First-principles data

formula; space group; system; theory; remark; result; lab value
GeO6Si2; C2, no. 5; nitrogen-for-oxygen substitution (site 2 of 3), x_N = 16.7%; LDA; -; "total magnetic moment per cell 1 Bohr magnetons; maximum spin magnetic moment on a single atom 0.295 Bohr magnetons"; -
ordered Ge0.8Si0.2; Imm2, no. 44; neutral germanium interstitial, simulation box of 30 atoms; HSE06; -; calculated largest eigenvalue gap in the neighborhood of the Fermi level 0.545 eV; undoped Ge0.8Si0.2 (alloy, Fd-3m): band gap = 0.86 eV (single crystal)
hexagonal Na3P(0001) surface; P63/mmc, no. 194; slab thickness = 13.3 Å; HSE03; -; calculated band-gap energy 0.9 eV; -
ordered Ga0.75Al0.25Sb0.5As0.5; Pmm2, no. 25; neutral gallium vacancy defect (site 2 of 4), relative to the pure elements, supercell of 32 atoms; PET-OMat-S (machine-learned potential); -; E_f 1.8 eV; -
TaMoN2; P-3m1; -; r²SCAN; -; "D(E) averaged from about 0.2 eV below to about 0.2 eV above EF 0.377 states/eV per atom; Fermi velocity averaged over the Fermi surface 6.405 10⁵ m/s"; -
ZrB12; Fm-3m; (001) surface, 3.7 Å film; r²SCAN; doubtful: it includes the strain energy of another functional's geometry; surface formation energy 3.9 J/m2; -
Au2Nb3; -; (001)-oriented slab, ~8 Å thick, outermost Au replaced by Cd; PBE; -; work function 4.1 eV; -
Au3CuSn4; P-3m1, no. 164; -; PBEsol; without LO-TO splitting; ω_max(Γ) 215 cm^-1; -
Mn4Al11; P-1; Cr substituting for Mn (site 1 of 2), 1 in 8; BLYP; doubtful: the moment doesn't fit the electron count, so bands are partly filled on this k-mesh; "total magnetic moment per cell 3.109 Bohr magnetons; maximum spin magnetic moment on a single atom 1.187 Bohr magnetons"; -
wurtzite SZn(11-20) surface; P63mc, no. 186; slab thickness = 9.5 Å; PBEsol; -; electron affinity (EA) 3.5 eV; SZn (cubic, F-43m): electron affinity = 3.9 eV (298 K)
ordered In0.75Ga0.25Se; P3m1, no. 156; neutral selenium vacancy defect (site 3 of 4), relative to the pure elements, supercell of 32 atoms; LDA; doubtful: it includes the strain energy of another functional's geometry; E_f 2.3 eV; -
A15 SiV3; Pm-3n, no. 223; neutral silicon vacancy defect, 32-atom cell, Si-rich growth conditions; r²SCAN; -; E_f 5.2 eV; -
GeSiO4; C2; N substituting for O (site 2 of 5), 1 in 24; PBEsol; -; total magnetic moment per cell 1 Bohr magnetons; -
In3N4Y; Pm-3m, no. 221; carbon-for-nitrogen substitution (next to 4 In and 2 Y), 1-in-16 replacement; LDA; -; "unit cell dimension a 4.681 angstrom; mean dopant–neighbour distance over the 6 closest atoms 2.345 angstrom; volume change per atom 0.550 %"; -
rhombohedral GeTe(11-20) surface; -; slab thickness = 6.2 Å; PBEsol; -; surface formation energy 0.5 J/m2; -
MoSeS; C2/m; sheet, 2 layers; LDA; -; electron affinity (EA) 4.3 eV; -
InBP2; R3m; (11-20) surface, 3.6 Å film; optB88-vdW; -; electron affinity (EA) 4.3 eV; -
PdIn; P4/mmm; Hg substituting for In, under +1% of biaxial strain in the (001) plane, 12.5% Hg; PBE; -; "unit cell dimension a 3.339 angstrom; lattice constant c 3.254 angstrom; mean dopant–neighbour distance over the 8 closest atoms 2.942 angstrom; volume change per atom -0.123 %"; -
AlGa5N5P; P3m1, no. 156; oxygen-for-nitrogen substitution (site 1 of 5), x_O = 6.67%; PBEsol+D3(BJ); -; D(E) averaged from about 0.4 eV below to about 0.4 eV above EF 0.105 states/eV per atom; -
SnPtSe4; P2/m; -; rev-vdW-DF2; -; D(E) averaged from about 0.4 eV below to about 0.4 eV above EF 0.145 states/eV per atom; -
ordered Mg0.25Zn0.75O; Cm, no. 8; copper-for-magnesium substitution (site 2 of 2), 1-in-4 replacement; r²SCAN; -; "total magnetic moment per cell 1 Bohr magnetons; maximum spin magnetic moment on a single atom 0.663 Bohr magnetons"; -
N2SiZn; R3m, no. 160; gallium-for-zinc substitution, 1-in-7 replacement; PBE; -; "unit cell dimension a 3.105 angstrom; lattice constant c 15.58 angstrom; mean dopant–neighbour distance over the 4 closest atoms 1.942 angstrom; volume change per atom 0.532 %"; -
PdPtSe4; P2/m, no. 10; neutral interstitial hydrogen, relative to the pure elements, supercell of 24 atoms; optB88-vdW; doubtful: it includes the strain energy of another functional's geometry; E_f 0.7 eV; -
FRb(001) surface; Fm-3m, no. 225; slab thickness = 10.9 Å; HSE06@PBE; -; electron affinity (EA) 0.6 eV; -
CoNiGeSi; P21/m; (001) surface, 11.9 Å film; PBE; -; work function 4.4 eV; -
ordered Sc0.5In0.5N(010) surface; Pmmn, no. 59; slab thickness = 4.5 Å; LDA; -; "average nearest-neighbor distance 2.182 angstrom; height difference between the highest and lowest nuclei in the film 2.375 angstrom; shortest interatomic distance 2.112 angstrom"; -
GaAl5P6; Pmm2; -; RPBE; -; mean atomic volume 21 Å^3/atom; -
HfZr2TiSi4; Pm; -; PBE; -; mean atomic volume 17 Å^3/atom; -
ordered AlP0.5Sb0.5(11-20) surface; R3m, no. 160; slab thickness = 14.4 Å; HSE06; -; electron affinity (EA) 4.3 eV; -
MnP-type PdSi(010) surface; -; slab thickness = 3.5 Å; PBEsol; -; surface formation energy 1.6 J/m2; -
ordered Sb2S1.5Te1.5; P1, no. 1; bismuth-for-tellurium substitution (site 3 of 3), 1-in-9 replacement; PBE+D3(BJ); -; substitution energy E_sub 0.5 eV; -
ordered SnS0.5Se1.5; P2/m, no. 10; chlorine-for-sulfur substitution, 1-in-4 replacement; r²SCAN+D3(BJ); -; "unit cell dimension a 6.580 angstrom; unit-cell edge length b 3.809 angstrom; lattice constant c 12.32 angstrom; mean dopant–neighbour distance over the 3 closest atoms 2.793 angstrom; volume change per atom 0.828 %"; -